Calculated properties

We ran HSE06 hybrid DFT on (AsH3)(H2S)7(As4S4)4 (space group P1) and found that its calculated minimum direct band gap is 2.77 eV.

When TiTl2O5 (space group Pnma, no. 62) is calculated with HSE06 hybrid DFT, the calculated minimum direct band gap is 1.58 eV and the calculated electronic band gap E_g with SOC included is 1.37 eV.